Computed values

Formula; Case; Functional; Remark; Reaction energy relative to the bare film per O replaced by 2 Cl, consuming HCl and releasing H2O (negative if favorable) [eV]
free-standing (011) slab of polar orthorhombic (Pca21) HfO2 with 8 cation layers; polar c axis, 1 O replaced with Cl (2 Cl per O) on each face of a 37 Å² surface cell; r²SCAN+rVV10; "not checked against measurements; includes the effect of the field from its faces' net charge; the bare film is only metastable; it may have no barrier to the lower form; only metastable"; -2.549